Calculated properties

Formula  Symmetry  Case  Method  Remark  Binding energy to the dislocation (positive if they attract, charge 0) [eV]
Ge  #227  interstitial germanium atom at a 90° Shockley partial dislocation, Burgers vector 1/6⟨112⟩, line along ⟨110⟩, glide plane (111), core structure: glide set, with the double-period reconstruction, one defect per 16.1 Å of line  r2SCAN  this method missed its lab check in Si  2.18